DFT results

Task: estimate the r2SCAN result for ScRh$_{8}$ (space group No. 139).
Answer: Rh–Rh nearest-neighbor distance 2.66 angstrom and NN Sc–Rh separation 2.73 angstrom

Task: estimate the r2SCAN result for Ba6IrCu (space group R-3).
Answer: NN Ba–Ir separation 3.06 angstrom and NN Ba–Cu separation 3.30 angstrom

Q: What does r2SCAN give for Na$_{2}$PbPuS$_{4}$ (space group No. 10)?
A: The NN Pu–S separation is 2.67 angstrom, the NN Na–S separation is 2.87 angstrom and the NN Pb–S separation is 2.93 angstrom.

Q: What does r2SCAN give for LiCaTlPb (space group No. 216)?
A: The NN Ca–Tl separation is 3.23 angstrom, the NN Li–Pb separation is 3.23 angstrom and the NN Li–Tl separation is 3.23 angstrom.

Task: estimate the r2SCAN+rVV10 result for C$_{8}$H$_{19}$N$_{2}$O$_{2}$PS$_{2}$ (space group No. 2).
Answer: NN P–S separation 1.92 angstrom

Q: What does r2SCAN give for Zr2Ni2Au (space group P4/mbm)?
A: The Ni–Ni nearest-neighbor distance is 2.46 angstrom, the NN Zr–Ni separation is 2.60 angstrom and the NN Ni–Au separation is 2.77 angstrom.

Q: What does r2SCAN+rVV10 give for Na$_{3}$La$_{2}$YSe$_{6}$ (space group No. 12)?
A: The NN Y–Se separation is 2.88 angstrom, the NN La–Se separation is 2.98 angstrom and the NN Na–Se separation is 2.99 angstrom.

Task: estimate the r2SCAN+rVV10 result for Rb$_{2}$NaInP$_{2}$ (space group No. 72).
Answer: NN In–P separation 2.64 angstrom, NN Na–P separation 2.92 angstrom and NN Rb–P separation 3.47 angstrom

Q: What does r2SCAN give for Cu$_{3}$Si (space group No. 25)?
A: The NN Cu–Si separation is 2.49 angstrom and the Cu–Cu nearest-neighbor distance is 2.51 angstrom.

Task: estimate the r2SCAN+rVV10 result for La$_{4}$SnSbO (space group No. 63).
Answer: NN La–O separation 2.38 angstrom, NN La–Sn separation 3.29 angstrom and NN La–Sb separation 3.39 angstrom

Task: estimate the r2SCAN result for Al$_{2}$SiO (space group No. 122).
Answer: NN Al–O separation 1.96 angstrom and NN Al–Si separation 2.42 angstrom

Task: estimate the r2SCAN+U result for CrO(PO$_{4}$) (space group No. 2).
Answer: NN P–O separation 1.52 angstrom and NN Cr–O separation 1.54 angstrom

Q: What does r2SCAN+rVV10 give for CsDy(C2O4)(SO4)·H2O (space group P21/c)?
A: The NN H–O separation is 0.98 angstrom, the NN C–O separation is 1.25 angstrom, the NN S–O separation is 1.46 angstrom, the NN Dy–O separation is 2.26 angstrom and the NN Cs–O separation is 2.98 angstrom.

Task: estimate the r2SCAN result for lanthanum gold nitride (La6AuN) (space group R-3, No. 148).
Answer: NN La–N separation 2.56 angstrom and NN La–Au separation 3.04 angstrom

Q: What does r2SCAN give for EuAl2Si2 (space group P-3m1)?
A: The NN Al–Si separation is 2.52 angstrom and the NN Eu–Si separation is 3.07 angstrom.

Task: estimate the r2SCAN result for NaGdCu$_{2}$F$_{8}$ (space group No. 97).
Answer: NN Cu–F separation 1.89 angstrom, NN Gd–F separation 2.31 angstrom and NN Na–F separation 2.40 angstrom

Q: What does r2SCAN give for La$_{12}$MgNi$_{6}$ (space group No. 204)?
A: The Ni–Ni nearest-neighbor distance is 2.56 angstrom, the NN La–Ni separation is 2.74 angstrom and the NN La–Mg separation is 3.72 angstrom.

Q: What does r2SCAN give for Ba2NiPt4Ge3 (space group P-4m2)?
A: The NN Ni–Pt separation is 2.55 angstrom, the NN Pt–Ge separation is 2.55 angstrom and the NN Ba–Ni separation is 3.35 angstrom.

Task: estimate the r2SCAN+U+rVV10 result for Cu$_{2}$FeBr$_{4}$ (space group No. 121).
Answer: NN Cu–Br separation 2.47 angstrom and NN Fe–Br separation 2.48 angstrom

Task: estimate the r2SCAN+rVV10 result for Cs$_{3}$Tl$_{3}$CaCl$_{8}$ (space group No. 166).
Answer: NN Ca–Cl separation 2.76 angstrom, NN Tl–Cl separation 3.18 angstrom and NN Cs–Cl separation 3.39 angstrom

Q: What does r2SCAN give for ZnInCrS$_{4}$ (space group No. 74)?
A: The NN Zn–S separation is 2.33 angstrom, the NN Cr–S separation is 2.43 angstrom and the NN In–S separation is 2.57 angstrom.

Task: estimate the r2SCAN+rVV10 result for K5V2S6 (space group C2/c).
Answer: NN V–S separation 2.19 angstrom and NN K–S separation 3.06 angstrom

Task: estimate the r2SCAN result for Pt$_{5}$AuZn$_{4}$ (space group No. 123).
Answer: NN Pt–Zn separation 2.62 angstrom and Au–Au nearest-neighbor distance 2.87 angstrom

Task: estimate the r2SCAN result for Mg$_{2}$Pd$_{3}$Au (space group No. 65).
Answer: NN Mg–Pd separation 2.71 angstrom and NN Pd–Au separation 2.77 angstrom

Q: What does r2SCAN give for Ba$_{6}$RhPdAu (space group No. 163)?
A: The NN Ba–Rh separation is 3.07 angstrom, the NN Ba–Pd separation is 3.17 angstrom and the NN Ba–Au separation is 3.36 angstrom.

Q: What does r2SCAN+rVV10 give for AgGaCl4 (space group I-4)?
A: The NN Ga–Cl separation is 2.19 angstrom and the NN Ag–Cl separation is 2.57 angstrom.

Q: What does r2SCAN give for SnVSe2 (space group P63/mmc)?
A: The NN V–Se separation is 2.50 angstrom and the NN Sn–Se separation is 2.94 angstrom.

Task: estimate the r2SCAN result for Y$_{2}$CrZnAs$_{2}$O$_{2}$ (space group No. 115).
Answer: NN Y–O separation 2.25 angstrom, NN Cr–As separation 2.54 angstrom and NN Zn–As separation 2.54 angstrom

Q: What does r2SCAN give for LaMgPt$_{4}$ (space group No. 216)?
A: The Pt–Pt nearest-neighbor distance is 2.68 angstrom, the NN La–Pt separation is 3.17 angstrom and the NN Mg–Pt separation is 3.17 angstrom.

Q: What does r2SCAN+U give for Cu$_{2}$PdO$_{4}$ (space group No. 12)?
A: The NN Cu–O separation is 1.87 angstrom and the NN Pd–O separation is 2.00 angstrom.

Q: What does r2SCAN+rVV10 give for Cs$_{8}$O$_{3}$Cl$_{2}$ (space group No. 12)?
A: The NN Cs–O separation is 2.78 angstrom and the NN Cs–Cl separation is 3.44 angstrom.

Q: What does r2SCAN give for Ti4IrCu (space group P4/mmm)?
A: The NN Ti–Ir separation is 2.67 angstrom and the NN Ti–Cu separation is 2.69 angstrom.